Formula  Case  Functional  Remark  Result
the reaction Si2H6* + Cl* → SiH3SiH2* + HCl* on Ni/Si-terminated NiSi(010) (axes b < a < c)  -  harmonic transition-state theory on r2SCAN+rVV10//rev-vdW-DF2  the same calculation in rev-vdW-DF2 missed its lab check on barriers; the barrier may be far too high, as the path may not begin at the reactant's lowest pose  log10(k_rev/s⁻¹) at 300 °C, per site at unit coverages 9.0
(101) face of alpha-cristobalite (SiO2) bearing 4.9 NH2 groups per square nanometer  Al atom (in C4H10AlO; bonded to O and C, and to 2 N of the surface) of the adsorbed product of the step N-H* + AlMe2(OiPr) → N-AlMe(OiPr)* + CH4, adsorption density 0.61 nm⁻²  PBEsol ΔSCF on r2SCAN+rVV10 geometries  its lab check passed, but had no case like this; one of several forms of this termination; the surface is metastable, as it has a lower form; its calibration, in a metal, may not carry over; the product may have lower forms  Al 2p3/2 BE (vs. E_vac of the adsorbate-free surface, one-point calibration to experiment) 77.46 eV